1. W diffusion along the Σ5 (210)[001] symmetric tilt grain boundary in fcc Rh: RPBE (remark: the same calculation in r2SCAN missed its lab check) solute segregation energy from the preferred site in bulk rhodium (negative for binding) -0.06 eV